{"formula": "Cu2GeTe3", "sg": "Imm2, No. 44", "case": "(010) slab, film thickness 12.6 Å", "xc": "r2SCAN+SOC", "work function [eV]": 4.6}
{"formula": "Ge2BiGaTe5", "sg": "R3m, No. 160", "xc": "HSE06", "density of states within about 0.4 eV of the Fermi energy [states/eV per atom]": 0.249}
{"formula": "CaTi2O4-type MgAl2O4", "case": "Na_Al, dopant: Na, 25%", "xc": "MS1", "total magnetic moment per cell [μ_B]": 2, "highest spin moment of any atom [μ_B]": 0.579}
{"formula": "Rb2NiCl5", "sg": "I4mm", "case": "(100) surface, 10.5 Å film", "xc": "PBEsol", "electron affinity χ [eV]": 5.7}
{"formula": "Mg2Cd4ZnSe7", "sg": "R3m", "case": "neutral Se vacancy (site 4 of 7), 42-atom cell, from the pure elements", "xc": "PBEsol", "formation energy E_f [eV]": 2.8}
{"formula": "CuTa2O6", "sg": "Imm2, No. 44", "case": "(100) slab, film thickness 8.5 Å", "xc": "r2SCAN+D3(BJ)-ATM", "highest spin moment of any atom [μ_B]": 0.635}
{"formula": "SrMgSe2", "sg": "R-3m, No. 166", "case": "La_Sr, 1-in-7 replacement", "xc": "r2SCAN", "remark": "doubtful", "total magnetic moment per cell [μ_B]": 0.333, "highest spin moment of any atom [μ_B]": 0.081}
{"formula": "In2GaTe3", "sg": "P-3m1, No. 164", "case": "Si_Ga, 1-in-4 replacement", "xc": "r2SCAN", "lattice parameter along the a axis [Å]": 4.341, "c [Å]": 10.52, "avg. dopant–NN distance (6 neighbors) [Å]": 2.943, "volume change per atom [%]": -0.419}
{"formula": "InGaAl5P7", "sg": "R3m", "case": "neutral Al-on-P antisite (site 5 of 7), 42-atom cell, from the pure elements", "xc": "AM05", "remark": "doubtful: it includes the strain energy of another functional's geometry", "formation energy E_f [eV]": 4.1}
{"formula": "Mo2C", "sg": "P-31m, No. 162", "case": "(10-10) slab, film thickness 9.0 Å", "xc": "HSE06", "density of states within about 0.2 eV of the Fermi energy [states/eV per atom]": 0.568}
{"formula": "In4TeS3", "sg": "Pm", "xc": "HSE06", "remark": "doubtful: it includes the strain energy of another functional's geometry", "enthalpy of formation [eV atom⁻¹]": -0.5}
{"formula": "orthorhombic perovskite NaCoF3", "case": "(001) slab, film thickness 10.7 Å", "xc": "HISS", "remark": "not the ground state", "electron affinity χ [eV]": 1.8}
{"formula": "ZrSnSe4", "sg": "P2/c, No. 13", "xc": "r2SCAN+D3(BJ)", "V/N [Å^3/atom]": 26}
{"formula": "ordered Si0.5Ge0.25Sn0.25", "sg": "P-3m1, No. 164", "xc": "HSE06", "calculated maximum gap around the Fermi energy [eV]": 0.492, "calculated gap between the highest occupied and lowest unoccupied levels [eV]": 0.492}
{"formula": "Ir5Ge7", "sg": "I4mm, No. 107", "case": "Ru_Ir (5-fold site), 1-in-15 replacement", "xc": "HSE06", "density of states within about 0.4 eV of the Fermi energy [states/eV per atom]": 0.343}
{"formula": "WMo2Co2", "sg": "I4mm, No. 107", "case": "(100) slab, film thickness 10.8 Å", "xc": "r2SCAN", "density of states within about 0.2 eV of the Fermi energy [states/eV per atom]": 0.741, "electron spin polarization in an energy window around E_F [%]": -21.71, "highest spin moment of any atom [μ_B]": 1.801}
{"formula": "rhombohedral LaNiO3", "case": "Ru_Ni, dopant: Ru, 12.5%", "xc": "r2SCAN+rVV10", "remark": "doubtful", "density of states within about 0.4 eV of the Fermi energy [states/eV per atom]": 0.137}
{"formula": "ordered Hf0.5Ti0.5O2", "sg": "P2/c, No. 13", "xc": "PBEsol", "remark": "doubtful: the cells may differ in a second way, such as a distortion that only some of them made, so their differences needn't come from the stated change", "hole conductivity effective mass (directional harmonic mean) [mₑ]": 1.830}
{"formula": "CaFeB", "sg": "P4/nmm, No. 129", "xc": "SCAN+rVV10", "density of states within about 0.4 eV of the Fermi energy [states/eV per atom]": 0.549, "electron spin polarization in an energy window around E_F [%]": -41.98, "highest spin moment of any atom [μ_B]": 1.178}
{"formula": "Mg7In2Ga2", "sg": "C2/m, No. 12", "case": "(100) slab, film thickness 6.8 Å", "xc": "PBEsol", "surface energy γ [J/m²]": 0.8}
{"formula": "Cu3Sn", "sg": "P6_3/mmc, No. 194", "xc": "PBEsol", "density of states within about 0.2 eV of the Fermi energy [states/eV per atom]": 0.259}
{"formula": "Hf4Zr11MoC8N8", "sg": "Fmm2, No. 42", "xc": "r2SCAN", "density of states within about 0.4 eV of the Fermi energy [states/eV per atom]": 0.253}
{"formula": "TiMo6", "sg": "C2/m, No. 12", "xc": "PBEsol", "calculated E_gap [eV]": 0.0}
{"formula": "Hf5TiN5", "sg": "C2/m, No. 12", "case": "(100) slab, film thickness 9.4 Å", "xc": "r2SCAN+SOC", "density of states within about 0.2 eV of the Fermi energy [states/eV per atom]": 0.444}
{"formula": "Ta3V3Nb", "sg": "R-3, No. 148", "xc": "PET-OMat-S (machine-learned potential)", "polycrystalline shear modulus in the Voigt-Reuss-Hill approximation [GPa]": 22.83, "polycrystalline Young's modulus (Hill) [GPa]": 65.58, "elastic constant C11 [GPa]": 200.1, "elastic constant C12 [GPa]": 153.0, "elastic constant C13 [GPa]": 159.3, "elastic constant C33 [GPa]": 195.5}
{"formula": "SrPt4Ga2", "sg": "P4_2/mnm, No. 136", "xc": "MGGAC", "density of states within about 0.4 eV of the Fermi energy [states/eV per atom]": 0.363}
{"formula": "Ba3Rh7B2", "sg": "C2/m, No. 12", "case": "V_Ba⁰ (20-fold site), 36-atom supercell, referenced to the pure elements", "xc": "rev-vdW-DF2", "remark": "doubtful: it includes the strain energy of another functional's geometry", "formation energy E_f [eV]": 2.3}
{"formula": "Ta4Ru5Zn", "sg": "P4/mmm", "xc": "PET-OMat-S (machine-learned potential)", "elastic constant C44 [GPa]": 79.72, "Hill-averaged Poisson ratio": 0.369, "longitudinal wave speed c_L in a polycrystal [km/s]": 4.698, "shear sound speed (polycrystalline) [km/s]": 2.138, "Debye temperature from elastic constants [K]": 287.4}
{"formula": "ordered In0.8Ga0.2Te", "sg": "Immm, No. 71", "case": "(010) slab, film thickness 12.3 Å", "xc": "PBEsol", "remark": "doubtful", "density of states within about 0.2 eV of the Fermi energy [states/eV per atom]": 0.335}
{"formula": "MgAgBi", "sg": "P4/nmm, No. 129", "case": "(001) slab, film thickness 6.9 Å", "xc": "EV93", "density of states within about 0.2 eV of the Fermi energy [states/eV per atom]": 0.340}
{"formula": "ScZr2Zn6", "case": "film, in (10-10) orientation,, approximately 13 Å in thickness, {11-20}-oriented in the parent hexagonal frame, lithium in place of the outermost zinc", "xc": "HISS", "density of states within about 0.2 eV of the Fermi energy [states/eV per atom]": 0.734}
{"formula": "CeNiZn", "sg": "P-62m, No. 189", "case": "(10-10) slab, film thickness 11.9 Å", "xc": "PBEsol", "surface energy γ [J/m²]": 1.6}